First-principles data

When Hf on Al's site next to Si on Al's site in θ-Al2O3 in C2/m (charge +1, spin 1/2, on the Al site with 4 O at a mean 1.77 Å and the Al site with 6 O at a mean 1.93 Å, about Cs symmetry, nucleus: Al with 4 O at 1.76 to 1.79 Å, 2.99 Å from the atom with the most spin, mean of 2 alike) is calculated with PBEsol on HSE06 geometries (remark: this charge is never the stable one; the isotropic part lacks core polarization), the isotropic ²⁷Al hyperfine coupling a is 30.1 MHz and the axial ²⁷Al hyperfine coupling b (A∥ = a + 2b) is 5.50 MHz.
We ran DD-PBE0 on HSE06 geometries on a Si–Zr defect pair (Si_{Al}–Zr_{Al}) in aluminum nitride (AlN) (charge +1, spin 1/2, about C1 symmetry, nucleus: Al with 4 N at 1.86 to 1.89 Å, 3.14 Å from the atom with the most spin) (remark: the isotropic part lacks core polarization) and found that its isotropic ²⁷Al hyperfine coupling a is 15.4 MHz and its axial ²⁷Al hyperfine coupling b (A∥ = a + 2b) is 1.54 MHz.